Computed values

We ran r2SCAN on orthorhombic Au6SrZn6 [Immm] and found that its mean Bader effective charge QB of Sr is 1.41 e, its mean Bader effective charge QB of Au is -0.62 e and its mean Bader effective charge QB of Zn is 0.39 e.
We ran r²SCAN+rVV10 on C18H10Cl8CuF4N2S2 [P-1] and found that its mean F Bader volume is 15.4 Å3.
We ran r²SCAN+SOC on monoclinic C12H16Cl4N2Pd [C2/m] and found that its VB spin splitting is 0.00 meV, its α (VB spin splitting) is 0.00 eV Å, its conduction-band spin splitting Δc is 0.00 meV and its spin-splitting strength α in the conduction band is 0.00 eV Å.
We ran r²SCAN shifted to the HSE06 gap+SOC on cubic At6Cs2LiY [Fm-3m] and found that its direct-transition absorption onset at α = 10 × 10⁴ cm⁻¹ is 3.17 eV, its α_dir(589 nm) is 0.00 per μm and its ideal solar cell efficiency for a 0.5 μm thick absorber with direct absorption only is 5.2 %.
We ran r²SCAN+rVV10 on monoclinic CaCl8Pb2Sr [P2/m] and found that its E_above_hull is 64 meV atom⁻¹, its cohesive energy of the solid is 3.84 eV/atom, its mass per unit volume is 3.74 g/cm3 and its DFT+SOC formation energy is -2.050 eV/atom.
We ran HSE06 on monoclinic C12H18Br2 [P2_1/c] and found that its computed electronic band gap is 5.67 eV.
We ran r²SCAN+rVV10 on Na2MnNpTe4 [P2/m] and found that its closest Mn–Te contact distance is 2.87 angstrom, its closest Np–Te contact distance is 3.07 angstrom and its closest Na–Te contact distance is 3.12 angstrom.
When Cr3Pd12Ga [P4/mmm] is calculated with r2SCAN, the max. atomic-sphere spin moment ms is 3.45 Bohr magnetons.